single Au atom on freestanding 1H-MoS2 monolayer with an S divacancy formed by removing the top and bottom S atoms of one column was studied in r2SCAN+rVV10 (remark: not checked against measurements), where its E_b for penetration through the sheet, from the landing site equals 3.35 eV. Co/1H-NbS2 monolayer with one upper-face S monovacancy (one Co atom, no substrate) was studied in RPBE on rev-vdW-DF2 geometries (remark: not checked against measurements; a trap on the path costs more to leave; assumes that the spin changes freely), where its E_a for penetration of the sheet from above, from the landing site equals 1.32 eV and its crossing barrier from the lower face to the upper face, with the landed adatom as initial state equals 1.74 eV. Within rev-vdW-DF2, Ag/1H-TaS2 monolayer with one upper-face S monovacancy (one Ag atom, no substrate) (remark: not checked against measurements; from below, a trap on the path costs more to leave) is found to have an E_a for penetration of the sheet from above, from the landing site of 3.85 eV and a crossing barrier from the lower face to the upper face, with the landed adatom as initial state of 2.85 eV. Within r2SCAN+rVV10, one W atom on a free-standing trigonal-prismatic (1H) MoSe2 monolayer with two adjacent Se top-bottom pairs missing (remark: not checked against measurements; a trap on the path costs more to leave; leaving the opening costs more) is found to have an E_b for penetration through the sheet, from the landing site of 0.79 eV. a single In adatom on suspended graphene with one C vacancy, biaxially stretched by 6% was studied in r2SCAN+rVV10 (remark: not checked against measurements), where its E_b for penetration through the sheet, from the landing site equals 0.38 eV. Within r2SCAN+rVV10, one Au atom on free-standing graphene with a trivacancy (remark: not checked against measurements; the atom falls into the opening, which then holds it; leaving the opening costs more) is found to have an E_b for penetration through the sheet, from the landing site of 0.00 eV. Within r2SCAN+rVV10, single lead adatom on suspended monolayer SnS2 (1T polytype) without defects (remark: not checked against measurements; may not be converged; the highest hop lies on one face, not in the crossing) is found to have an E_b for penetration through the sheet, from the landing site of 1.96 eV. Within rev-vdW-DF2 on r2SCAN+rVV10 geometries, one Au atom on a free-standing trigonal-prismatic (1H) WS2 monolayer with two adjacent S top-bottom pairs missing (remark: not checked against measurements) is found to have an E_b for penetration through the sheet, from the landing site of 3.14 eV. Within r2SCAN+rVV10, 1T-PtS2 monolayer, free-standing, with one top-side S point vacancy and one Sb atom (remark: not checked against measurements; may not be converged) is found to have an E_a for penetration of the sheet from above, from the landing site of 3.13 eV and a crossing barrier from the lower face to the upper face, with the landed adatom as initial state of 1.34 eV. Li single atom on defective free-standing 1H-MoS2 monolayer with a four-atom vacancy (1 Mo + 3 neighbouring S) cut from the upper side was studied in HSE06+rVV10 on r2SCAN+rVV10 geometries (remark: not checked against measurements; leaving the opening costs more), where its E_a for penetration of the sheet from above, from the landing site equals 0.23 eV and its crossing barrier from the lower face to the upper face, with the landed adatom as initial state equals 0.27 eV. Within rev-vdW-DF2 on r2SCAN+rVV10 geometries, Sb single atom on pristine 2D hexagonal bilayer SiO2, free-standing (remark: not checked against measurements; the top is a crossing of two electronic states; assumes that the spin changes freely) is found to have an E_b for penetration through the sheet, from the landing site of 2.58 eV. Within HSE06+rVV10 on r2SCAN+rVV10 geometries, one Cr atom on free-standing monolayer 1H-MoTe2 with O in place of one Te of the upper face (remark: not checked against measurements; a trap on the path costs more to leave; assumes that the spin changes freely) is found to have an E_a for penetration of the sheet from above, from the landing site of 1.60 eV and a crossing barrier from the lower face to the upper face, with the landed adatom as initial state of 1.07 eV. Within HSE06+rVV10 on r2SCAN+rVV10 geometries, isolated Mg atom on a suspended pristine GaSe monolayer (remark: not checked against measurements; a trap on the path costs more to leave) is found to have an E_b for penetration through the sheet, from the landing site of 1.71 eV. Within RPBE on r2SCAN+rVV10 geometries, single Sc atom on freestanding single-vacancy (SV) graphene, one C atom removed (remark: not checked against measurements; leaving the opening costs more) is found to have an E_b for penetration through the sheet, from the landing site of 4.25 eV. Within r2SCAN+rVV10, single potassium atom on free-standing graphene with a divacancy whose 4 rim carbons each carry one H (remark: not checked against measurements) is found to have an E_b for penetration through the sheet, from the landing site of 4.70 eV. Within r2SCAN+rVV10, an isolated Co atom on unsupported graphene with a tetravacancy centred on one C site, its three neighbours also missing (remark: not checked against measurements; the atom falls into the opening, which then holds it; a hop in from further out wasn't calculated; leaving the opening costs more) is found to have an E_b for penetration through the sheet, from the landing site of 0.00 eV. a single Cu adatom on suspended graphene with one C vacancy, biaxially stretched by 2% was studied in r2SCAN+rVV10 (remark: not checked against measurements; assumes that the spin changes freely; leaving the opening costs more), where its E_b for penetration through the sheet, from the landing site equals 1.11 eV. one cesium atom on free-standing graphene with a single carbon vacancy whose 3 rim atoms are replaced by nitrogen was studied in r2SCAN+rVV10 (remark: not checked against measurements; assumes that the spin changes freely), where its E_b for penetration through the sheet, from the landing site equals 11.51 eV. 1T-SnS2 monolayer, free-standing, with one top-side S point vacancy and one Pd atom was studied in HSE06+rVV10 on r2SCAN+rVV10 geometries (remark: not checked against measurements; from below, a trap on the path costs more to leave), where its E_a for penetration of the sheet from above, from the landing site equals 1.20 eV and its crossing barrier from the lower face to the upper face, with the landed adatom as initial state equals 0.94 eV. Within RPBE on r2SCAN+rVV10 geometries, a single Ru adatom on free-standing monolayer h-BN with one B monovacancy under 4% biaxial tensile strain (remark: not checked against measurements; leaving the opening costs more) is found to have an E_b for penetration through the sheet, from the landing site of 1.29 eV. Within rev-vdW-DF2 on r2SCAN+rVV10 geometries, one Cr atom on free-standing monolayer 1T-HfS2 with two S vacancies, one in each face and as close as they can be (remark: not checked against measurements) is found to have an E_b for penetration through the sheet, from the landing site of 1.51 eV. single Sn atom on freestanding single-vacancy (SV) graphene, one C atom removed was studied in r2SCAN+rVV10 (remark: not checked against measurements), where its E_b for penetration through the sheet, from the landing site equals 4.48 eV. Within RPBE on r2SCAN+rVV10 geometries, one Rh atom on free-standing 1L 1H-MoS2 with a 21.8°-misoriented 5-7 tilt boundary with Mo-Mo bonds (remark: not checked against measurements; leaving the opening costs more) is found to have an E_b for penetration through the sheet, from the landing site of 1.60 eV. single Nb atom on freestanding 1H-TaS2 monolayer with an S divacancy formed by removing the top and bottom S atoms of one column was studied in r2SCAN+rVV10 on rev-vdW-DF2 geometries (remark: not checked against measurements; noisy, as this method makes the sheet falsely magnetic), where its E_b for penetration through the sheet, from the landing site equals 2.73 eV.